First-principles data

r2SCAN+rVV10 run on Si(111), with one OH on each top Si atom, after replacing 5.2 OH per nm² by F, 1.15 nm² cell (remark: this method missed its lab check on level shifts) finished: shift of the vacuum level from the unmodified surface (against the potential deep in the slab) = 1.34 eV
r2SCAN+rVV10 run on H-terminated Ge(111) (one H per top Ge) with 21.7 O per nm² adsorbed, 1.25 nm² cell (remark: a rebuilt layer, which a real surface needn't reach; this method missed its lab check on level shifts) finished: shift of the vacuum level from the unmodified surface (against the potential deep in the slab) = 1.48 eV
r2SCAN+rVV10 run on I/4H-SiC(112̄0) at 1.9 I per nm², starting from the bare surface, 1.07 nm² cell (remark: this method missed its lab check on level shifts) finished: shift of the vacuum level from the unmodified surface (against the potential deep in the slab) = -0.15 eV